Simulation summary

Task: estimate the PET-MAD-S 1.6 (machine-learned potential) result for the (110) surface of YScInN3 (space group I4mm) (9.3 Å film).
Answer: surface energy 1.04 J/m²

Q: What does MACE-MPA-0 (machine-learned potential) give for the (1 0 0) facet of Y3Ag2 (space group P4/mbm, no. 127) (8.3 Å thick)?
A: The surface energy is 0.79 J/m².

Q: What does GGA-PBE give for the (0 0 1) facet of fcc cobalt (8.8 Å thick)?
A: The surface energy is 2.51 J/m².
In experiments on Co (Fm-3m), the mean surface energy is 2.282 J/m² (high temperature, near melting point).

Task: estimate the GGA-PBEsol result for the (1 1 0) facet of TaCo2Al (space group P4/mmm, no. 123) (9.8 Å thick).
Answer: surface energy 2.62 J/m²

Q: What does PW91 give for the (0 0 1) facet of Sc2AlN3 (space group I4/mmm, no. 139) (6.5 Å thick) (remark: doubtful: it includes the strain energy of another functional's geometry)?
A: The surface energy is 0.93 J/m².

Q: What does GGA-PBEsol give for the (11-20) facet of NiGe (nickel germanide) (space group R-3m, no. 166) (5.6 Å thick)?
A: The surface energy is 1.05 J/m².

Q: What does DFT-LDA give for the (0 1 0) facet of orthorhombic iron ditelluride (15.2 Å thick) (remark: doubtful)?
A: The surface energy is 1.20 J/m².

Task: estimate the PET-OMat-S (machine-learned potential) result for the (11-20) surface of AlGaP2 (space group P3m1) (3.9 Å film).
Answer: surface energy 0.62 J/m²

Q: What does RPBE give for the (1 0 0) facet of tetragonal hafnium oxide (3.6 Å thick) (remark: doubtful: it includes the strain energy of another functional's geometry)?
A: The surface energy is 0.65 J/m².

Q: What does GGA-PBE give for the (110) surface of TiTaC2 (space group P4/mmm) (6.6 Å film)?
A: The surface energy is 1.53 J/m².

Q: What does DFT-LDA give for the (10-10) surface of hcp Zn (space group P63/mmc) (6.8 Å film) (remark: doubtful: it includes the strain energy of another functional's geometry)?
A: The surface energy is 1.48 J/m².
Experiment gives Zn (P63/mmc) a mean surface energy of 0.83 J/m² (at melting point).

Q: What does RPBE give for the (10-10) facet of NaBaBi (space group P-62m, no. 189) (22.3 Å thick) (remark: doubtful: it includes the strain energy of another functional's geometry)?
A: The surface energy is 0.43 J/m².